Relaxed structures from a DFT study of an O vacancy holding one H in amorphous Sn-Zn oxide (Sn:Zn = 1:2)

They can include metastable forms and reference structures, such as a clean host or a free molecule. Learned potentials proposed many of the starting structures, and made any amorphous part.

A periodic cell (HO87Sn22Zn44, net moment 1 μB), relaxed in HSE06:
154
Lattice="12.3566 0 0 0 12.3566 0 0 0 12.3566" pbc="T T T"
O 8.303 0.838 0.028
Zn 10.644 5.801 0.278
Zn 6.295 1.076 0.392
O 0.956 1.459 0.483
Zn 2.825 1.981 0.46
O 2.164 7.675 0.532
Zn 6.393 9.529 0.506
O 7.086 4.356 0.607
O 5.768 11.6 0.638
Zn 11.512 2.346 0.654
O 4.799 2.356 0.689
O 4.48 9.063 0.656
O 4.306 5.534 0.835
Sn 7.617 6.415 0.825
Zn 11.239 9.207 0.933
O 8.056 8.509 1.145
O 11.615 7.23 1.244
O 2.681 11.681 1.175
Sn 0.564 11.936 1.188
O 1.02 4.486 1.345
O 9.663 2.726 1.419
Zn 1.099 6.4 1.616
O 11.062 0.298 1.932
O 9.374 5.846 1.936
O 0.385 10.045 1.906
Sn 9.032 0.872 1.993
Zn 2.117 9.027 2.057
O 7.127 1.584 2.268
Zn 7.169 3.546 2.474
O 6.621 6.313 2.504
O 2.783 1.979 2.604
O 8.378 11.434 2.613
Zn 6.352 11.716 2.555
Zn 4.749 2.241 2.724
Zn 4.801 5.553 2.735
O 10.338 9.122 2.705
Zn 10.165 4.024 2.815
O 6.386 9.755 2.921
Sn 1.539 3.491 3.008
Sn 8.346 9.391 2.966
O 12.047 2.631 3.113
Sn 10.652 7.097 3.085
O 1.32 7.606 3.196
Sn 2.966 12.043 3.17
O 0.993 12.312 3.202
O 4.835 0.334 3.299
O 2.796 5.01 3.284
O 5.482 3.81 3.556
O 11.394 5.333 3.578
O 3.125 10.029 3.589
Zn 4.888 8.947 3.675
O 4.367 7.147 3.843
O 8.49 3.928 3.941
Sn 11.69 0.839 3.993
O 9.587 1.26 4.04
Zn 7.753 5.821 3.959
Zn 11.994 9.85 3.962
O 8.797 7.484 4.074
Sn 2.562 6.653 4.397
O 11.082 11.42 4.792
O 11.291 8.036 4.912
O 8.514 9.917 4.974
Zn 9.125 11.775 5.023
O 1.459 3.303 5.067
Zn 12.017 4.61 5.209
Zn 4.969 0.505 5.309
O 3.032 12.089 5.288
Sn 8.752 2.582 5.503
O 6.589 5.492 5.507
O 4.154 2.258 5.635
Sn 5.441 3.822 5.626
O 1.15 5.929 5.597
O 6.568 11.847 5.615
O 4.922 9.292 5.723
O 0.859 9.928 5.731
O 6.83 2.215 5.769
O 10.559 3.337 5.798
Sn 2.905 10.046 5.847
O 0.232 0.954 5.895
Zn 2.185 1.521 5.863
Sn 9.496 8.298 5.89
O 3.895 5.241 5.989
O 2.673 7.991 6.013
Zn 6.691 9.957 6.149
Zn 0.553 7.873 6.24
Zn 4.576 7.437 6.504
O 8.966 0.66 6.608
Sn 2.158 4.446 6.646
O 9.439 6.411 6.708
H 7.68 8.361 6.68
Zn 12.092 11.275 6.673
Zn 11.923 2.339 7.037
Sn 7.528 5.951 7.213
Sn 6.984 0.401 7.337
O 8.322 3.971 7.324
O 0.115 4.271 7.264
O 10.283 9.477 7.294
Zn 10.224 4.579 7.362
O 2.481 2.684 7.641
Zn 4.384 2.257 7.775
O 5.64 3.723 7.766
O 3.056 10.427 7.805
O 5.008 0.484 7.88
O 12.306 7.136 7.916
O 7.132 10.784 8.102
O 10.636 2.316 8.427
O 2.261 5.358 8.428
O 4.949 7.613 8.439
Zn 9.965 0.534 8.476
O 11.833 11.776 8.536
Zn 8.807 9.894 8.584
Zn 11.058 8.265 8.739
O 7.638 1.409 8.872
Sn 0.32 5.499 8.985
Zn 3.474 12.012 8.958
Sn 7.248 3.355 9.097
Zn 3.805 9.233 9.108
O 10.653 5.114 9.227
Zn 3.491 6.471 9.205
O 7.424 5.532 9.264
O 9.236 8.193 9.519
Zn 2.291 2.792 9.631
O 9.539 11.416 9.708
Zn 6.238 10.685 9.842
O 0.512 3.613 9.921
Zn 9.181 6.217 9.892
Zn 6.087 6.758 9.939
O 2.413 0.895 9.955
O 12.225 9.027 10.124
Sn 10.836 3.186 10.209
O 4.409 10.781 10.289
Sn 11.421 10.809 10.293
O 8.832 3.436 10.428
O 3.111 8.001 10.447
O 5.995 3.053 10.625
O 4.533 5.72 10.659
Zn 0.72 0.884 10.789
O 0.678 6.167 10.825
O 11.235 1.451 11.111
Zn 1.214 8.007 11.089
O 7.423 10.074 11.192
O 2.909 3.469 11.432
Zn 8.885 8.691 11.45
Zn 8.674 11.567 11.48
O 0.418 11.429 11.598
Zn 1.064 4.447 11.755
O 9.068 6.638 11.761
O 6.248 7.297 11.838
Sn 4.85 4.077 11.863
O 10.249 10.123 11.915
O 11.229 4.109 11.998
Zn 8.381 3.031 12.223
Sn 4.095 7.292 12.167
Zn 4.07 10.903 12.285

A periodic cell (HO87Sn22Zn44, charge -1), relaxed in r2SCAN:
154
Lattice="12.3566 0 0 0 12.3566 0 0 0 12.3566" pbc="T T T"
Zn 10.695 5.833 0.222
Zn 6.323 1.07 0.369
Zn 2.827 1.892 0.429
O 0.931 1.468 0.489
Zn 6.391 9.504 0.527
O 4.796 2.306 0.633
Zn 11.547 2.419 0.608
O 7.123 4.31 0.587
O 2.159 7.588 0.644
O 4.463 9.088 0.645
O 5.791 11.597 0.634
O 4.309 5.491 0.843
Sn 7.666 6.366 0.82
Zn 11.29 9.17 0.914
O 8.11 8.472 1.113
O 11.689 7.209 1.232
O 2.706 11.785 1.152
Sn 0.559 11.932 1.195
O 0.914 4.406 1.322
O 9.713 2.703 1.387
Zn 1.19 6.296 1.797
O 9.44 5.822 1.907
O 0.44 10.013 1.886
O 11.06 0.213 1.981
Sn 9.062 0.863 1.984
Zn 2.146 8.96 2.14
O 7.139 1.564 2.255
Zn 7.2 3.531 2.455
O 6.689 6.239 2.52
O 8.385 11.409 2.521
Zn 6.379 11.712 2.543
O 2.798 1.956 2.609
Zn 4.78 2.193 2.67
Zn 4.845 5.537 2.71
O 10.405 9.106 2.699
Zn 10.282 3.941 2.838
Sn 8.392 9.379 2.921
O 6.411 9.729 2.855
Sn 1.526 3.467 3.004
O 12.023 2.596 3.123
Sn 10.695 7.068 3.072
O 2.687 5.106 3.154
Sn 2.981 12.062 3.178
O 0.994 12.27 3.223
O 4.873 0.311 3.317
O 1.334 7.622 3.343
O 5.465 3.777 3.486
O 11.477 5.313 3.573
O 4.373 7.201 3.643
O 3.142 10.037 3.579
Zn 4.917 8.993 3.693
O 8.573 3.844 3.867
Zn 7.863 5.741 3.949
Zn 12.046 9.817 3.931
Sn 11.691 0.792 4.034
O 9.588 1.215 4.085
O 8.809 7.466 4.062
Sn 2.699 6.644 4.485
O 11.101 11.347 4.843
O 11.287 7.97 4.941
O 8.574 9.929 4.905
O 1.48 3.333 5.053
Zn 9.116 11.792 5.057
Zn 5.001 0.457 5.341
Zn 12.068 4.678 5.257
O 3.023 12.083 5.305
O 6.832 5.171 5.477
O 4.121 2.198 5.601
Sn 8.746 2.615 5.564
Sn 5.446 3.736 5.566
O 1.211 5.979 5.648
O 6.662 11.839 5.601
O 6.81 2.116 5.721
O 4.966 9.457 5.711
O 0.864 9.824 5.73
O 10.549 3.493 5.808
O 3.886 5.163 5.814
O 0.223 1.013 5.888
Zn 2.164 1.522 5.858
Sn 9.509 8.333 5.878
Sn 2.905 10.067 5.884
O 2.865 7.989 6.111
Zn 0.577 7.839 6.212
Zn 6.771 9.994 6.174
O 9.005 0.628 6.671
Sn 2.211 4.439 6.667
Zn 11.926 11.005 6.728
O 9.095 6.539 6.786
Zn 4.768 7.773 6.774
H 7.773 8.702 6.793
Zn 11.88 2.414 6.984
Sn 7.03 6.362 7.076
O 8.37 3.72 7.326
O 0.199 4.266 7.255
Zn 9.975 4.785 7.271
O 10.353 9.527 7.286
Sn 7.001 0.412 7.359
O 2.502 2.674 7.668
O 5.574 3.725 7.698
O 4.962 0.43 7.78
Zn 4.389 2.224 7.772
O 12.245 7.135 7.873
O 2.988 10.458 7.858
O 7.116 10.815 8.16
Zn 10.071 0.439 8.44
O 10.691 2.213 8.421
O 2.297 5.421 8.435
Zn 8.789 9.901 8.575
O 11.869 11.674 8.553
O 4.923 7.877 8.74
Zn 11.044 8.246 8.773
Sn 0.307 5.495 8.948
Zn 3.449 12.069 8.941
O 7.498 1.401 8.955
Sn 7.222 3.398 9.001
O 7.342 5.624 9.047
O 10.613 5.123 9.114
Zn 3.435 6.614 9.238
Zn 3.65 9.354 9.291
O 9.221 8.216 9.502
Zn 2.282 2.797 9.635
O 9.535 11.4 9.716
Zn 9.101 6.204 9.788
O 0.5 3.619 9.902
Zn 6.192 10.665 9.866
O 2.401 0.903 10.002
Zn 6.091 6.778 10.013
Sn 10.795 3.19 10.138
O 12.189 8.955 10.201
Sn 11.41 10.765 10.336
O 4.379 10.891 10.34
O 8.79 3.513 10.38
O 5.933 3.134 10.525
O 2.973 8.051 10.552
O 4.474 5.776 10.664
Zn 0.678 0.896 10.77
O 0.61 6.149 10.823
O 11.214 1.463 11.105
O 7.408 10.044 11.199
Zn 1.127 7.954 11.252
O 2.868 3.459 11.439
Zn 8.889 8.67 11.453
Zn 8.619 11.57 11.456
O 0.437 11.426 11.596
Zn 1.038 4.445 11.744
O 9.072 6.602 11.687
Sn 4.813 4.072 11.83
O 11.174 4.123 11.928
O 6.251 7.274 11.899
O 10.238 10.109 11.954
Zn 8.426 3.019 12.182
Sn 4.069 7.285 12.21
O 8.311 0.859 12.345
Zn 4.065 10.948 12.315

A periodic cell (HO87Sn22Zn44, charge -1), relaxed in HSE06:
154
Lattice="12.3566 0 0 0 12.3566 0 0 0 12.3566" pbc="T T T"
O 8.323 0.851 0.011
Zn 10.676 5.831 0.242
Zn 6.33 1.07 0.394
O 0.928 1.448 0.481
Zn 2.811 1.941 0.451
Zn 6.398 9.514 0.534
O 4.805 2.328 0.63
Zn 11.537 2.406 0.582
O 7.172 4.312 0.61
O 2.173 7.584 0.642
O 4.483 9.073 0.625
O 5.786 11.599 0.648
O 4.325 5.488 0.832
Sn 7.66 6.36 0.825
Zn 11.278 9.174 0.936
O 8.087 8.471 1.132
O 2.691 11.739 1.173
Sn 0.562 11.935 1.208
O 0.917 4.405 1.318
O 11.68 7.209 1.251
O 9.727 2.69 1.402
Zn 1.187 6.3 1.801
O 9.43 5.837 1.917
O 0.423 10.028 1.906
O 11.07 0.221 1.995
Sn 9.07 0.861 1.996
Zn 2.123 8.958 2.142
O 7.152 1.545 2.27
Zn 7.206 3.517 2.461
O 6.693 6.232 2.519
O 8.399 11.406 2.52
O 2.783 1.985 2.58
Zn 6.384 11.722 2.557
Zn 4.753 2.201 2.679
Zn 4.852 5.533 2.706
O 10.382 9.095 2.705
Zn 10.285 3.926 2.864
Sn 8.383 9.384 2.929
O 6.416 9.743 2.887
Sn 1.521 3.479 2.999
O 12.033 2.605 3.145
O 2.675 5.112 3.148
Sn 10.672 7.067 3.073
Sn 2.978 12.027 3.181
O 1.008 12.298 3.218
O 4.845 0.312 3.314
O 1.347 7.616 3.349
O 5.472 3.772 3.495
O 11.46 5.328 3.579
O 3.137 10.024 3.59
O 4.379 7.19 3.653
Zn 4.919 8.985 3.707
O 8.572 3.836 3.881
Zn 12.023 9.815 3.942
Sn 11.701 0.8 4.034
Zn 7.857 5.739 3.953
O 9.605 1.221 4.093
O 8.801 7.473 4.067
Sn 2.706 6.64 4.476
O 11.12 11.362 4.85
O 11.271 7.976 4.931
O 8.586 9.931 4.904
O 1.496 3.352 5.04
Zn 9.136 11.797 5.065
Zn 12.082 4.669 5.244
Zn 4.981 0.442 5.348
O 3.016 12.064 5.298
O 6.838 5.164 5.491
O 4.134 2.203 5.588
Sn 8.75 2.617 5.572
Sn 5.456 3.736 5.567
O 1.227 5.979 5.637
O 6.664 11.857 5.601
O 6.824 2.125 5.732
O 4.962 9.467 5.719
O 0.872 9.81 5.738
Zn 2.168 1.536 5.843
O 10.539 3.505 5.812
O 3.89 5.149 5.806
O 0.229 1.045 5.866
Sn 9.502 8.336 5.87
Sn 2.903 10.054 5.885
O 2.875 7.987 6.088
Zn 0.575 7.823 6.199
Zn 6.765 10.017 6.178
O 9.001 0.637 6.678
Sn 2.217 4.447 6.656
Zn 11.927 10.96 6.742
O 9.085 6.552 6.777
Zn 4.769 7.774 6.768
H 7.789 8.71 6.801
Zn 11.874 2.43 6.976
Sn 7.035 6.365 7.074
O 0.21 4.272 7.24
Sn 7.002 0.43 7.346
O 8.378 3.705 7.334
Zn 9.961 4.796 7.27
O 10.351 9.513 7.276
Zn 4.399 2.229 7.747
O 2.517 2.694 7.651
O 5.587 3.724 7.689
O 4.963 0.432 7.754
O 2.99 10.441 7.848
O 12.237 7.123 7.863
O 7.128 10.84 8.157
Zn 10.092 0.43 8.447
O 10.71 2.203 8.429
O 2.285 5.435 8.41
Zn 8.789 9.894 8.571
O 11.865 11.643 8.566
O 4.912 7.856 8.733
Zn 11.048 8.242 8.768
O 7.448 1.415 8.948
Sn 0.306 5.49 8.928
Zn 3.45 12.06 8.925
Sn 7.224 3.405 8.996
O 7.346 5.623 9.031
O 10.616 5.123 9.11
Zn 3.416 6.611 9.251
Zn 3.673 9.351 9.293
O 9.225 8.212 9.502
Zn 2.255 2.788 9.616
O 9.548 11.39 9.727
Zn 9.098 6.201 9.798
O 0.49 3.627 9.888
Zn 6.211 10.7 9.867
O 2.371 0.898 9.954
Zn 6.074 6.752 10.006
Sn 10.797 3.198 10.127
O 12.189 8.955 10.198
Sn 11.404 10.746 10.344
O 4.389 10.898 10.331
O 8.796 3.498 10.366
O 5.941 3.196 10.524
O 2.989 8.057 10.563
O 4.45 5.778 10.675
Zn 0.673 0.873 10.775
O 0.626 6.147 10.788
O 11.214 1.485 11.096
Zn 1.143 7.943 11.233
O 7.407 10.056 11.203
O 2.862 3.455 11.43
Zn 8.873 8.665 11.45
Zn 8.644 11.562 11.476
O 0.397 11.423 11.617
Zn 1.021 4.454 11.732
O 9.061 6.605 11.699
Sn 4.786 4.073 11.819
O 11.167 4.129 11.916
O 6.252 7.239 11.895
O 10.236 10.09 11.951
Zn 8.453 3.029 12.184
Sn 4.076 7.28 12.209
Zn 4.073 10.936 12.317

A periodic cell (O88Sn22Zn44), relaxed in r2SCAN:
154
Lattice="12.3566 0 0 0 12.3566 0 0 0 12.3566" pbc="T T T"
O 8.29 0.828 0.027
Zn 10.623 5.78 0.264
Zn 6.313 1.056 0.427
Zn 2.846 1.836 0.446
O 2.154 7.673 0.424
O 0.923 1.51 0.51
O 4.427 9.068 0.645
Zn 6.383 9.524 0.604
O 4.804 2.304 0.719
Zn 11.486 2.381 0.683
O 7.074 4.359 0.69
O 5.762 11.586 0.665
O 4.297 5.544 0.868
Zn 11.273 9.186 0.929
Sn 7.67 6.398 0.979
O 2.702 11.849 1.128
O 11.609 7.213 1.204
O 8.14 8.476 1.181
Sn 0.535 11.964 1.184
O 1.004 4.481 1.33
O 9.631 2.74 1.433
Zn 1.089 6.391 1.519
O 0.426 10.048 1.854
O 11.034 0.274 1.956
Sn 9.027 0.867 2.01
O 9.425 5.807 1.958
Zn 2.145 9.043 1.976
O 7.119 1.583 2.297
Zn 7.21 3.534 2.546
O 2.81 1.967 2.639
O 6.635 6.318 2.648
O 8.359 11.422 2.626
Zn 6.356 11.699 2.586
O 10.411 9.123 2.731
Zn 4.781 2.251 2.77
Zn 4.815 5.56 2.787
O 6.385 9.7 2.841
Zn 10.185 3.986 2.874
Sn 1.534 3.483 2.996
Sn 8.386 9.379 3
O 12.019 2.625 3.094
Sn 10.711 7.079 3.107
O 1.304 7.612 3.091
O 2.814 5.025 3.236
Sn 2.966 12.095 3.168
O 0.972 12.302 3.211
O 4.868 0.332 3.327
O 3.103 10.049 3.482
O 5.51 3.828 3.605
O 11.453 5.302 3.581
Zn 4.841 9.009 3.64
Sn 11.672 0.837 4.028
O 8.505 3.931 4.012
O 4.38 7.165 3.994
Zn 11.987 9.864 3.965
O 9.566 1.252 4.086
Zn 7.779 5.797 4.116
O 8.842 7.448 4.088
Sn 2.483 6.652 4.344
O 11.057 11.409 4.819
O 1.465 3.276 5.049
O 11.317 7.986 4.957
O 8.559 9.9 4.968
Zn 9.089 11.763 5.064
Zn 12.017 4.588 5.248
Zn 5.025 0.523 5.325
O 3.033 12.09 5.287
Sn 8.743 2.563 5.608
O 1.139 5.903 5.593
O 4.143 2.241 5.66
O 6.786 2.153 5.742
Sn 5.476 3.811 5.686
O 6.6 5.549 5.663
O 4.814 9.384 5.672
O 0.818 9.943 5.71
O 6.577 11.785 5.677
O 10.579 3.363 5.833
O 0.224 0.952 5.92
Zn 2.177 1.498 5.867
O 3.892 5.169 5.928
Sn 9.491 8.28 5.923
Sn 2.854 10.07 5.854
O 2.605 8 5.983
Zn 4.563 7.36 6.142
Zn 0.547 7.856 6.25
Zn 6.58 9.918 6.26
Sn 2.186 4.408 6.647
O 8.952 0.61 6.67
Zn 12.018 11.239 6.69
O 9.268 6.402 6.807
O 7.598 8.356 6.854
Zn 11.918 2.345 7.063
O 8.352 3.738 7.329
O 0.194 4.233 7.284
Zn 10.07 4.661 7.33
Sn 7.249 6.432 7.313
O 10.307 9.488 7.311
Sn 6.975 0.328 7.428
O 2.471 2.632 7.673
Zn 4.368 2.227 7.78
O 5.611 3.694 7.822
O 2.937 10.512 7.837
O 4.975 0.452 7.906
O 5.355 7.024 7.895
O 12.31 7.111 7.916
O 7.059 10.765 8.237
O 2.366 5.373 8.43
Zn 9.985 0.463 8.484
O 10.658 2.231 8.454
O 11.843 11.762 8.548
Zn 8.739 9.806 8.565
Zn 11.113 8.297 8.733
O 7.59 1.329 8.989
Sn 7.291 3.312 9.044
Sn 0.388 5.465 8.968
Zn 3.881 6.337 8.973
Zn 3.47 12.099 8.992
O 7.548 5.599 9.13
O 10.698 5.068 9.174
Zn 3.318 9.418 9.274
O 9.321 8.194 9.581
Zn 2.334 2.79 9.652
O 9.517 11.355 9.706
O 0.543 3.575 9.942
Zn 9.336 6.233 9.86
Zn 6.148 10.612 9.943
O 2.434 0.906 10.078
O 0.001 9.058 10.056
Sn 10.831 3.166 10.198
O 3.219 7.865 10.258
O 4.309 10.797 10.35
Sn 11.421 10.791 10.307
O 8.829 3.477 10.43
Zn 6.449 6.356 10.413
O 6.099 3.149 10.677
O 4.638 5.705 10.666
Zn 0.684 0.922 10.797
O 0.653 6.13 10.835
Zn 1.229 7.941 11.021
O 11.202 1.434 11.148
O 7.394 10.026 11.26
Zn 8.619 11.57 11.436
O 2.93 3.443 11.459
Zn 8.889 8.667 11.502
O 0.436 11.447 11.589
O 8.992 6.569 11.744
Zn 1.059 4.392 11.758
Sn 4.848 4.037 11.933
O 10.273 10.083 11.92
O 11.221 4.104 11.988
O 6.26 7.296 12.017
Sn 4.099 7.278 12.128
Zn 8.331 3.039 12.212
Zn 4.044 10.948 12.329

A periodic cell (HO87Sn22Zn44, charge +1), relaxed in r2SCAN:
154
Lattice="12.3566 0 0 0 12.3566 0 0 0 12.3566" pbc="T T T"
O 8.343 0.793 0.082
Zn 10.72 5.827 0.174
Zn 6.353 1.051 0.436
Zn 2.857 1.827 0.405
O 0.89 1.515 0.478
Zn 6.42 9.539 0.454
O 4.832 2.32 0.617
O 7.116 4.351 0.556
O 2.171 7.611 0.628
O 4.511 9.108 0.634
O 5.836 11.564 0.692
O 4.312 5.528 0.777
Sn 7.672 6.426 0.798
Zn 11.237 9.242 0.93
Zn 11.74 2.696 1.044
O 8.064 8.548 1.147
O 2.73 11.877 1.118
O 11.669 7.245 1.187
Sn 0.543 11.96 1.196
O 0.874 4.361 1.361
O 9.719 2.712 1.512
Zn 1.157 6.288 1.689
O 9.438 5.854 1.885
O 0.406 10.037 1.911
O 11.041 0.189 2.016
Sn 9.063 0.837 2.033
Zn 2.071 8.944 2.153
O 7.152 1.603 2.291
Zn 7.161 3.575 2.441
O 6.655 6.319 2.484
O 2.822 1.954 2.61
Zn 4.8 2.23 2.635
Zn 6.373 11.673 2.627
Zn 4.808 5.601 2.654
O 10.365 9.127 2.747
Zn 10.068 4.108 2.836
O 8.399 11.421 2.882
Sn 8.339 9.311 3.032
O 12.094 2.558 3.115
Sn 1.572 3.446 3.071
Sn 10.768 7.088 3.058
O 6.394 9.738 3.054
O 2.71 5.063 3.162
Sn 2.983 12.104 3.154
O 0.99 12.275 3.223
O 4.879 0.354 3.29
O 1.2 7.544 3.265
O 5.435 3.852 3.461
O 11.405 5.283 3.595
O 4.23 7.21 3.58
O 3.092 10.065 3.56
Zn 4.825 8.966 3.669
O 8.431 3.969 3.948
Zn 12.03 9.878 3.932
Sn 11.668 0.774 4.037
Zn 7.74 5.86 3.988
O 9.597 1.283 4.058
O 8.867 7.446 4.071
Sn 2.568 6.624 4.439
O 10.984 11.356 4.83
O 11.347 7.946 4.952
Zn 9.001 11.728 4.972
O 1.462 3.283 5.115
O 8.366 9.736 5.195
Zn 5.016 0.625 5.275
Zn 11.984 4.631 5.277
O 3.064 12.137 5.279
Sn 8.724 2.575 5.472
Sn 5.391 3.873 5.516
O 6.54 5.556 5.486
O 6.608 11.915 5.54
O 4.122 2.316 5.637
O 6.775 2.246 5.7
O 1.128 5.916 5.656
O 0.802 9.926 5.698
O 10.549 3.337 5.797
O 4.85 9.34 5.757
Sn 2.837 10.119 5.839
O 0.245 0.907 5.899
Zn 2.198 1.505 5.907
O 3.809 5.263 5.886
Sn 9.604 8.242 5.902
O 2.653 8.036 5.964
Zn 6.568 10.057 6.065
Zn 0.583 7.85 6.273
O 8.949 0.648 6.597
Sn 2.145 4.439 6.71
Zn 11.952 11.153 6.685
Zn 4.528 7.646 6.786
O 9.04 6.62 6.894
Zn 11.942 2.277 7.016
Sn 6.996 0.376 7.337
O 8.31 3.883 7.311
O 0.12 4.212 7.317
Sn 7.279 5.739 7.309
O 10.31 9.489 7.293
Zn 10.197 4.279 7.538
O 2.543 2.673 7.699
O 5.718 3.924 7.681
O 5.019 0.583 7.831
Zn 4.485 2.408 7.798
O 2.91 10.617 7.809
O 12.28 7.136 7.958
O 6.051 7.182 7.962
O 7.076 10.71 8.027
H 3.689 7.964 8.247
Zn 9.992 0.514 8.437
O 10.6 2.352 8.382
O 2.245 5.315 8.539
O 11.796 11.78 8.484
Zn 8.797 9.904 8.581
Zn 11.129 8.369 8.807
O 7.628 1.337 8.915
Sn 0.265 5.471 9.034
Zn 3.551 12.164 8.95
Sn 7.31 3.286 9.164
Zn 3.371 6.643 9.201
O 10.626 5.046 9.271
O 7.536 5.401 9.329
Zn 3.257 9.479 9.28
O 9.282 8.251 9.531
Zn 2.332 2.831 9.66
O 9.482 11.415 9.669
Zn 9.243 6.303 9.804
Zn 6.165 10.569 9.778
O 0.507 3.561 9.995
Zn 6.182 6.689 9.951
O 2.568 0.957 10.12
O 12.238 9.143 10.189
Sn 10.875 2.991 10.278
O 4.364 10.824 10.291
O 5.8 3.066 10.432
Sn 11.409 10.988 10.353
O 8.86 3.224 10.491
O 4.489 5.843 10.572
O 2.968 8.093 10.551
Zn 0.829 0.871 10.825
O 11.271 1.087 10.813
O 0.556 6.16 10.912
O 7.405 10.051 11.121
Zn 1.079 8.013 11.256
Zn 8.935 8.731 11.446
Zn 8.611 11.583 11.426
O 2.889 3.497 11.472
O 0.552 11.383 11.629
O 9.115 6.672 11.716
Sn 4.831 4.089 11.807
Zn 1.122 4.448 11.773
O 6.277 7.291 11.816
O 11.131 4.007 12.019
O 10.233 10.213 11.956
Sn 4.092 7.333 12.171
Zn 8.542 3.089 12.337
Zn 4.09 10.959 12.311

A periodic cell (HO87Sn22Zn44, charge +1), relaxed in HSE06:
154
Lattice="12.3566 0 0 0 12.3566 0 0 0 12.3566" pbc="T T T"
O 8.353 0.777 0.104
Zn 10.702 5.828 0.207
Zn 6.357 1.052 0.447
Zn 2.835 1.865 0.42
O 0.884 1.494 0.471
Zn 6.422 9.539 0.451
O 4.83 2.335 0.615
O 7.163 4.357 0.583
O 2.184 7.597 0.627
O 4.519 9.092 0.619
O 5.829 11.567 0.696
O 4.328 5.522 0.769
Sn 7.663 6.42 0.809
Zn 11.739 2.685 1.034
Zn 11.229 9.24 0.957
O 2.71 11.838 1.133
O 11.664 7.24 1.222
O 8.043 8.543 1.17
Sn 0.542 11.96 1.202
O 0.879 4.353 1.358
O 9.728 2.707 1.518
Zn 1.162 6.288 1.719
O 9.428 5.863 1.899
O 0.396 10.048 1.922
O 11.046 0.197 2.019
Sn 9.067 0.841 2.04
Zn 2.057 8.943 2.151
O 7.159 1.589 2.296
Zn 7.163 3.564 2.448
O 6.659 6.309 2.487
O 2.807 1.966 2.591
Zn 4.779 2.23 2.637
Zn 6.374 11.684 2.629
Zn 4.815 5.592 2.655
O 10.342 9.119 2.755
Zn 10.063 4.104 2.853
O 8.41 11.425 2.879
Sn 8.329 9.321 3.036
O 12.101 2.559 3.118
Sn 1.568 3.45 3.065
Sn 10.729 7.087 3.061
O 6.397 9.753 3.084
O 2.689 5.071 3.154
Sn 2.976 12.082 3.15
O 0.995 12.292 3.214
O 4.854 0.351 3.286
O 1.241 7.549 3.281
O 5.436 3.84 3.469
O 11.389 5.301 3.601
O 4.263 7.192 3.618
O 3.093 10.063 3.568
Zn 4.825 8.962 3.68
Zn 12.016 9.873 3.946
Sn 11.673 0.779 4.024
O 8.429 3.961 3.958
Zn 7.731 5.859 3.999
O 9.608 1.289 4.059
O 8.853 7.456 4.072
Sn 2.592 6.619 4.444
O 11 11.372 4.827
O 11.33 7.949 4.939
Zn 9.02 11.736 4.976
O 1.469 3.287 5.101
O 8.373 9.739 5.187
Zn 4.996 0.6 5.278
Zn 11.987 4.648 5.272
O 3.05 12.126 5.268
Sn 8.729 2.572 5.474
Sn 5.401 3.862 5.517
O 6.54 5.533 5.498
O 6.612 11.939 5.548
O 4.139 2.308 5.631
O 1.151 5.916 5.646
O 6.793 2.258 5.716
O 0.813 9.924 5.703
O 10.535 3.352 5.796
O 4.851 9.37 5.764
Sn 2.838 10.114 5.837
O 0.238 0.916 5.886
Zn 2.197 1.51 5.891
O 3.809 5.223 5.868
Sn 9.595 8.246 5.89
O 2.669 8.039 5.956
Zn 6.575 10.086 6.062
Zn 0.591 7.841 6.255
O 8.95 0.665 6.601
Sn 2.148 4.436 6.693
Zn 11.993 11.187 6.682
Zn 4.543 7.684 6.791
O 8.998 6.65 6.876
Zn 11.935 2.299 6.992
Sn 7.007 0.398 7.33
O 8.303 3.895 7.32
O 0.125 4.221 7.296
Sn 7.273 5.736 7.31
O 10.29 9.469 7.287
Zn 10.186 4.268 7.547
O 2.548 2.684 7.679
O 5.726 3.912 7.685
O 5.032 0.58 7.824
Zn 4.487 2.4 7.768
O 2.906 10.612 7.794
O 12.274 7.122 7.936
O 6.036 7.156 7.965
O 7.093 10.738 8.027
H 3.686 7.968 8.255
O 10.613 2.362 8.379
Zn 10.027 0.526 8.491
O 2.236 5.324 8.504
O 11.805 11.753 8.506
Zn 8.804 9.904 8.583
Zn 11.125 8.35 8.785
O 7.608 1.358 8.909
Zn 3.547 12.162 8.936
Sn 0.27 5.47 9.008
Sn 7.309 3.298 9.164
Zn 3.356 6.629 9.214
O 10.636 5.056 9.265
O 7.538 5.402 9.32
Zn 3.282 9.478 9.273
O 9.287 8.242 9.533
Zn 2.3 2.816 9.641
O 9.506 11.402 9.687
Zn 9.237 6.294 9.823
Zn 6.181 10.604 9.779
O 0.498 3.578 9.975
Zn 6.172 6.657 9.957
O 2.521 0.948 10.076
O 12.247 9.116 10.173
Sn 10.876 3.023 10.269
O 4.371 10.831 10.28
Sn 11.413 10.926 10.347
O 5.828 3.106 10.458
O 8.866 3.237 10.478
O 4.476 5.836 10.584
O 2.995 8.092 10.558
Zn 0.793 0.854 10.814
O 11.249 1.138 10.801
O 0.583 6.154 10.872
O 7.406 10.059 11.125
Zn 1.106 7.991 11.24
Zn 8.918 8.719 11.44
Zn 8.645 11.569 11.45
O 2.879 3.49 11.461
O 0.5 11.385 11.639
O 9.103 6.67 11.735
Sn 4.8 4.084 11.8
Zn 1.107 4.455 11.762
O 6.275 7.264 11.825
O 10.241 10.175 11.948
O 11.132 4.02 12.015
Sn 4.097 7.323 12.173
Zn 8.568 3.108 12.332
Zn 4.093 10.949 12.312
